Calculated properties

PBE gives a neutral vacant Ga site in GaInAsSb (R3m) (supercell of 28 atoms) a mean radial shift ⟨Δr⟩ of the defect's first neighbours (negative if inward) of -0.347 Å and a greatest distance moved by any host atom of 0.356 Å.